Simulation summary

crystal; symmetry; system; functional; net spin moment [μB per atom]
Fe13Ge3; Pm-3m, no. 221; biaxial ε_∥ = -0.75%, (001) plane; DFT (PBEsol); 1.53
Sr3ZrFeRuO9; P3m1; -; DFT (LDA); 0.26
Co6WTa5; Immm, no. 71; cell parameters taken from Ta5WMo6; DFT (PBEsol); 0.91
C4H12Br4FeP; F-43m, no. 216; -; DFT (LDA); 0.23
Al3Co2Mn; I4/mmm, no. 139; -; DFT (LDA); 0.23
Mo3VS8; P-6m2; -; MS-B86bl; 0.08
CeCuHf2N4; Cmcm; +2.4% biaxial strain in the (001) plane; hybrid DFT (HSE06); 0.12
Al2Mn6BC; R-3m, no. 166; -; DFT (r2SCAN); 1.86
Cr3NbZr2N6; P3m1; -; DFT (r2SCAN); 0.64
PdCo3Fe4B4; Amm2, no. 38; -; DFT (r2SCAN); 1.11
VCa2O4; I-42d, no. 122; antiferromagnetic order between adjacent (001) planes; hybrid DFT (HSE06); 0.00
Na2IrF6 (disodium hexafluoroiridate); P-31m, no. 162; biaxial ε_∥ = -0.5%, (0001) plane; hybrid DFT (HSE06); 0.11
FeCo3Au3; Cm; +3% uniaxial strain along [100]; DFT (r2SCAN); 1.27
Ti3VRu2Si4; Amm2; +3% uniaxial strain along [010]; DFT (PBEsol); 0.00
Sn2Al3MnY3; P-62m, no. 189; -; MS2; 0.25
SnNiAu3Pt3; Amm2, no. 38; -; DFT (PBEsol); 0.04